Calculated properties

| Formula | Case | Functional | Nearest nonbonded approach of adsorbate W to surface F [Å] | Maximum change in W–F bond length upon adsorption [Å] |
|---|---|---|---|---|
| WF6 adsorbed on fluorinated rutile GeO2(110) with 5.6 terminal and 5.6 bridging F per nm² | undissociated, 0.93 molecules/nm² | r2SCAN+rVV10 | 3.50 | 0.006 |